Simulation summary

ZnMn2Au in I-4m2 by MACE-MPA-0 (machine-learned potential) (remark: not the ground state) → formation enthalpy 0.04 eV per atom
K4HClBr2 in P2/m by DFT-r2SCAN → formation enthalpy -1.65 eV per atom
HgGePAs in I212121 by DFT-HSE06 (remark: doubtful: the gap is so narrow that the bands may be inverted) → m_h* (harmonic average over directions) 0.041 m0
Cd3HgZn2Se6 in P3m1, on the lattice of Cd3HgZn2S6 by DFT-HSE06 → calculated direct gap E_g,dir 1.519 eV